DFT results

PET-MAD-S 1.6 (machine-learned potential) gives a (110)-oriented surface of Pt₄W (I4/m) (slab thickness = 4.4 Å) a surface energy of 2.35 J/m².
HSEsol predicts that ReNb₃Se₈ (Cm) has a theoretical band gap of 0.00 eV.
PET-OMAD-S (machine-learned potential) gives Ge4Sn4Se3STe4 (Pm) a bulk modulus of 40 GPa.
GGA-PBEsol gives a (100)-oriented surface of CdMgS₂ (Pna2₁) (slab thickness = 10.6 Å) a surface energy of 0.49 J/m².